Computed values

PET-OMat-S (machine-learned potential) gives As substituting for S in α-MnS (space group Fm-3m) (1 in 16) (remark: not the ground state) a ΔE_sub of 0.9 eV.
GGA-PBE gives vanadium incorporated on the hafnium sublattice in ordered HfGe₀.₅Si₀.₅Te (space group P-4m2) (on 1 of 8 sublattice sites) (remark: doubtful: it includes the strain energy of another functional's geometry) a ΔE_sub of 1.6 eV.
GGA-PBE gives the (11-20) facet of PdPtSbSn (space group P3m1) (8.2 Å thick) a work function φ of 4.7 eV.
PBE+D3(BJ) gives CdCl2-type cadmium bromide (space group R-3m) an a-axis lattice constant of 3.998 Å, a cell length c of 18.92 Å, a volumetric mass density of 5.178 g/cc, a mean nearest-neighbour (NN) spacing of 2.795 Å and an average distance d_avg from Br to the 3 nearest atoms of 2.795 Å. Experiment gives CdBr2 (R-3m) a = 3.95 Å and a density of 5.192 g/cm³ (C19).